Computed values

Q: What does LAK + Boltzmann transport with a constant mean free path give for Cu1 Hf2 Sb3 (P-4m2) (structure optimized with r2SCAN) (remark: the same calculation in r2SCAN missed its lab check; so anisotropic that a polycrystal's value can lie far from the mean)?
A: The apparent carrier concentration from the magnitude of the mean Hall coefficient at 295 K is 13.3 ×10²² cm⁻³ and the ratio of Hall mobility to mean free path (in nm) at 295 K is 0.263 cm²/Vs.